Computed values

Formula & Case & Theory & Remark & O 1s binding energy shift in the initial-state approximation, relative to the O mean in the pristine film [eV] & Change in the atom's initial-state O 1s binding energy on introducing the defect [eV] \\
\hline
amorphous InGaZnO4 of low density (5.24 g/cm³) & O atom (bonded to 4 Zn; 3.85 Å from the defect) at interstitial H (charge +1; as a hydroxyl; nearest metals Ga at 2.4 Å, Zn at 2.5 Å, In at 2.9 Å, Zn at 2.9 Å and Zn at 3.0 Å) & DFT (r2SCAN) & not checked against measurements; a learned potential made the glass; includes a lasting rearrangement of the glass; without the cell's charged background, about 0.2 eV higher per unit of positive charge; with the core hole its sign may differ & 0.30 & 0.00 \\